Simulation summary

We ran HSE06 ΔSCF on r2SCAN geometries on Hg on Ga's site in wurtzite GaN in P63mc (charge -1, atom: N with 3 Ga at 1.89 to 1.90 Å and 1 Hg at 2.23 Å, 2.2 Å from the defect) (remark: such values missed their lab check) and found that its core-level N 1s binding-energy shift (relative to the perfect crystal) is -1.02 eV.

When an N atom (in C2H9N2Si; bonded to 2 C and Si; accepting an H bond from O) of the adsorbed product of the step O-SiH(NMe2)2* + NH3 → O-SiH(NH2)(NMe2)* + HNMe2 (earlier: SiH(NMe2)3 binds at O-H and loses NMe2 as HNMe2) on α-cristobalite SiO2(101) with 4.9 Q³ silanols/nm² (0.61 nm⁻² coverage) is calculated with r2SCAN ΔSCF on r2SCAN+rVV10 geometries (remark: not checked against measurements; the product may have lower forms), the core-level N 1s binding-energy shift (relative to N bonded to 2 C and Si in gaseous SiH(NMe2)3) is 0.63 eV, the initial-state part of the N 1s shift (relative to N bonded to 2 C and Si in gaseous SiH(NMe2)3) is 1.22 eV and the final-state (screening) part of the N 1s shift (relative to N bonded to 2 C and Si in gaseous SiH(NMe2)3) is -0.59 eV.

When an N atom (in C2CoNO3; bonded to O and Co) of the adsorbed product of the step Co(CO)3(NO) → Co(CO)2(NO)* + CO on Si3N4(0001) (β phase, NH2: 6.0 nm⁻², NH: 6.0 nm⁻²) (0.67 nm⁻² coverage) is calculated with HSE06 ΔSCF on r2SCAN+rVV10 geometries (remark: not checked against measurements; the product may have lower forms; less sure, as electrons probably drifted into a level that the hole pulls down), the core-level N 1s binding-energy shift (relative to N bonded to O and Co in gaseous Co(CO)3(NO)) is -3.25 eV.

When an N atom (bonded to 2 C and Hf) of intact adsorbed Hf(NMe2)4 on pristine AlN (10-10) facet (0.59 nm⁻² coverage) is calculated with PBEsol ΔSCF on r2SCAN+rVV10 geometries (remark: not checked against measurements; partly dissociated, with a bond stretched by over 18%), the core-level N 1s binding-energy shift (relative to N bonded to 2 C and Hf in gaseous Hf(NMe2)4) is 0.13 eV.

When an N atom (bonded to 2 Al at 1.92 to 1.99 Å and 2 Ga at 1.94 to 1.96 Å; 3.2 Å from the defect's centre; 0.8 Å into the Al0.25Ga0.75N from the interface at the N face (000-1) of Al0.25Ga0.75N) at an N dangling bond (backed by three Ga) with O in place of the N (charge 0; 1.2 Å into the Al0.25Ga0.75N from the interface at the N face (000-1) of Al0.25Ga0.75N) in a stack of Al2O3/Al0.25Ga0.75N(0001) is calculated with r2SCAN ΔSCF on HSE06 geometries (remark: atoms' shifts narrowly missed their lab check; one small model of the interface; the glass has partly ordered), the core-level N 1s binding-energy shift (relative to the same atom without the defect) is 0.09 eV.

We ran r2SCAN ΔSCF on HSE06 geometries on an N atom (bonded to 3 Si at 1.71 to 2.06 Å; 3.2 Å from the defect's centre; 3.2 Å into the amorphous Si3N4 from the interface) at an O vacancy (charge -1; spin moment 1 μB; 0.3 Å into the amorphous Si3N4 from the interface) in a stack of SiO2/Si3N4 interface (remark: atoms' shifts narrowly missed their lab check; one small model of the interface; the mean of any spin-split line; the carrier is trapped on other atoms nearby) and found that its core-level N 1s binding-energy shift (relative to the same atom without the defect) is -1.51 eV.

When substitutional Zn on the Ga site neighboring substitutional N on the P site in zinc-blende GaP (charge -1, atom: N with 3 Ga at 2.01 Å and 1 Zn at 2.13 Å, part of the defect) is calculated with HSE06 ΔSCF on r2SCAN geometries (remark: such values missed their lab check; one k-point can split like atoms by about 0.3 eV), the core-level N 1s binding-energy shift (relative to N on P's site at charge 0) is -0.67 eV.

When an N atom (bonded to 1 Si at 1.80 Å and 3 Ga at 2.00 to 2.02 Å; 3.3 Å from the defect's centre; 0.5 Å into the Al0.25Ga0.75N from the interface at the N face (000-1) of Al0.25Ga0.75N) at an N dangling bond (backed by two Al and one Ga) with O in place of the N (charge 0; 1.0 Å into the Al0.25Ga0.75N from the interface at the N face (000-1) of Al0.25Ga0.75N) in a stack of SiO2/Al0.25Ga0.75N (polar faces) is calculated with r2SCAN ΔSCF on HSE06 geometries (remark: atoms' shifts narrowly missed their lab check; one small model of the interface), the core-level N 1s binding-energy shift (relative to the mean line inside the Al0.25Ga0.75N without the defect) is 1.02 eV.